r2SCAN+rVV10 run on SiC(110) [F-43m] with a TiN(100) overlayer finished: shortest distance across = 1.90 Å, interface dipole = -2.14 eV
r2SCAN+rVV10 run on rhombohedral Al2O3(01-12) with a Mo3Te4(10-11) overlayer finished: shortest distance across = 2.44 Å, interface dipole = 0.163 eV
r2SCAN+rVV10 run on BaGeF6(11-20) with a 1T'-MoTe2(001) overlayer finished: shortest distance across = 3.01 Å, interface dipole = -0.0636 eV
r2SCAN+rVV10 run on cubic C(100) with an YNi2(100) overlayer, fit 2 finished: shortest distance across = 2.07 Å, interface dipole = -2.45 eV